## SrW2O6 [Pnma, No. 62]
HSE06 results
theoretical density: 7.72 g/cc
signed distance to the hull of all other phases (positive above): 99 meV/atom

## Sc3IrO6 [R-3, No. 148]
r2SCAN results
theoretical density: 5.99 g/cc
signed distance to the hull of all other phases (positive above): 74 meV/atom
energy of cohesion: 6.66 eV atom⁻¹

## TbAg4Cd [F-43m, No. 216]
r2SCAN results
theoretical density: 9.80 g/cc
signed distance to the hull of all other phases (positive above): -3 meV/atom
DOS at the Fermi level: 0.47 per eV per atom

## Sr3IrZn3 [Imm2, No. 44]
r2SCAN results
theoretical density: 5.60 g/cc
signed distance to the hull of all other phases (positive above): 18 meV/atom
energy of cohesion: 2.70 eV atom⁻¹
DOS at the Fermi level: 0.53 per eV per atom

## Gd3InO [Pm-3m, No. 221]
r2SCAN results
theoretical density: 8.85 g/cc
signed distance to the hull of all other phases (positive above): 1 meV/atom
energy of cohesion: 4.99 eV atom⁻¹
DOS at the Fermi level: 0.41 per eV per atom

## NiFeV4O12 [C2, No. 5]
r2SCAN results
theoretical density: 3.59 g/cc
signed distance to the hull of all other phases (positive above): 21 meV/atom
energy of cohesion: 5.72 eV atom⁻¹

## Zr3AlO [Cmcm, No. 63]
r2SCAN results
theoretical density: 6.10 g/cc
signed distance to the hull of all other phases (positive above): 3 meV/atom
energy of cohesion: 6.12 eV atom⁻¹
DOS at the Fermi level: 0.48 per eV per atom

## Ga8As7N [F-43m, No. 216]
r2SCAN results
theoretical density: 5.39 g/cc
signed distance to the hull of all other phases (positive above): 135 meV/atom
energy of cohesion: 3.32 eV atom⁻¹
DOS at the Fermi level: 0.06 per eV per atom

## ZrNb5C4N2 [C2/m, No. 12], spin-unpolarized
r2SCAN results
theoretical density: 7.69 g/cc
energy of cohesion: 7.37 eV atom⁻¹
DOS at the Fermi level: 0.359 per eV per atom

## Nd3Pt4Zn4 [Immm, No. 71]
r2SCAN results
theoretical density: 11.26 g/cc
signed distance to the hull of all other phases (positive above): -12 meV/atom
DOS at the Fermi level: 0.47 per eV per atom

## CaPd2Cu [I4/mmm, No. 139]
r2SCAN results
theoretical density: 7.89 g/cc
energy of cohesion: 3.91 eV atom⁻¹
DOS at the Fermi level: 0.288 per eV per atom

## Tutton salt Cs2Mg(SeO4)2·6H2O
r2SCAN results
theoretical density: 2.96 g/cc
signed distance to the hull of all other phases (positive above): -12 meV/atom
energy of cohesion: 3.73 eV atom⁻¹

## Nb2Te2S [P2_1/m, No. 11]
r2SCAN+rVV10 results
theoretical density: 6.18 g/cc
signed distance to the hull of all other phases (positive above): 103 meV/atom
energy of cohesion: 5.05 eV atom⁻¹
DOS at the Fermi level: 0.21 per eV per atom

## orthorhombic CaHfO3
r2SCAN results
theoretical density: 6.98 g/cc
signed distance to the hull of all other phases (positive above): -38 meV/atom
energy of cohesion: 7.05 eV atom⁻¹

## SrRh2Al3 [P6/mmm]
r2SCAN results
theoretical density: 5.67 g/cc
signed distance to the hull of all other phases (positive above): 143 meV/atom
energy of cohesion: 4.63 eV atom⁻¹
DOS at the Fermi level: 0.54 per eV per atom

## CaNb3O6 [Immm, No. 71]
r2SCAN results
theoretical density: 5.65 g/cc
signed distance to the hull of all other phases (positive above): 12 meV/atom
energy of cohesion: 6.72 eV atom⁻¹

## La11YAu12Bi16 [P-4, No. 81]
HSEsol results
theoretical density: 11.36 g/cc
signed distance to the hull of all other phases (positive above): 2 meV/atom

## CsKTe2 [P-62m, No. 189]
r2SCAN+rVV10 results
theoretical density: 3.69 g/cc
signed distance to the hull of all other phases (positive above): 54 meV/atom
energy of cohesion: 2.68 eV atom⁻¹

## CrPt2 [I4/mmm]
r2SCAN results
theoretical density: 16.83 g/cc
signed distance to the hull of all other phases (positive above): -31 meV/atom
energy of cohesion: 5.36 eV atom⁻¹
DOS at the Fermi level: 0.56 per eV per atom

## Nd3Pd5Sn5 [C2/m, No. 12]
r2SCAN results
theoretical density: 9.13 g/cc
signed distance to the hull of all other phases (positive above): 11 meV/atom
DOS at the Fermi level: 0.39 per eV per atom

## Ge12Sb14OTe32 [P1, No. 1], spin-unpolarized
r2SCAN+rVV10 results
theoretical density: 6.05 g/cc
energy of cohesion: 2.96 eV atom⁻¹

## Li3AgSn [R3m, No. 160]
r2SCAN+rVV10 results
theoretical density: 4.77 g/cc
signed distance to the hull of all other phases (positive above): 12 meV/atom
energy of cohesion: 2.64 eV atom⁻¹
DOS at the Fermi level: 0.23 per eV per atom

## PdTlAs [P4/nmm, No. 129]
r2SCAN results
theoretical density: 9.08 g/cc
energy of cohesion: 3.25 eV atom⁻¹
DOS at the Fermi level: 0.35 per eV per atom

## HfTi2N2 [Immm]
r2SCAN+rVV10 results
theoretical density: 8.22 g/cc
signed distance to the hull of all other phases (positive above): -14 meV/atom
energy of cohesion: 6.96 eV atom⁻¹
DOS at the Fermi level: 0.40 per eV per atom

## triclinic BiTaO4
r2SCAN results
theoretical density: 9.22 g/cc
signed distance to the hull of all other phases (positive above): 9 meV/atom
energy of cohesion: 6.02 eV atom⁻¹
experiment: BiTaO4 (phase not stated): density 9.149 g/cm³ (from XRD lattice parameters)

## Y30Sn6Te30S [P1, No. 1], spin-unpolarized
r2SCAN+rVV10 results
theoretical density: 5.75 g/cc
energy of cohesion: 4.97 eV atom⁻¹
DOS at the Fermi level: 0.207 per eV per atom

## CaCu4Sn2 [I4/mcm, No. 140]
r2SCAN results
theoretical density: 7.08 g/cc
signed distance to the hull of all other phases (positive above): 24 meV/atom
energy of cohesion: 3.67 eV atom⁻¹
DOS at the Fermi level: 0.28 per eV per atom

## Zr3AsTe3 [P2_1/m, No. 11]
r2SCAN results
theoretical density: 6.57 g/cc
signed distance to the hull of all other phases (positive above): 22 meV/atom
energy of cohesion: 4.95 eV atom⁻¹
DOS at the Fermi level: 0.45 per eV per atom

## Ag8Zn3CoSc4F28 [P-1, No. 2]
r2SCAN results
theoretical density: 4.99 g/cc
signed distance to the hull of all other phases (positive above): 14 meV/atom
energy of cohesion: 4.30 eV atom⁻¹

## Ca3Pd4Si4 [Immm]
r2SCAN results
theoretical density: 5.15 g/cc
signed distance to the hull of all other phases (positive above): 18 meV/atom
energy of cohesion: 4.57 eV atom⁻¹
DOS at the Fermi level: 0.40 per eV per atom

## CuCd2AlTe4 [Pmn2_1, No. 31]
r2SCAN+rVV10 results
theoretical density: 5.59 g/cc
signed distance to the hull of all other phases (positive above): 12 meV/atom
energy of cohesion: 3.00 eV atom⁻¹

## Pb2MnTeO6 [C2/m, No. 12]
r2SCAN+U results
theoretical density: 8.63 g/cc
signed distance to the hull of all other phases (positive above): 9 meV/atom
experiment: Pb2MnTeO6 (cubic, Fm-3m): density 8.643 g/cm³ (single crystal, X-ray density)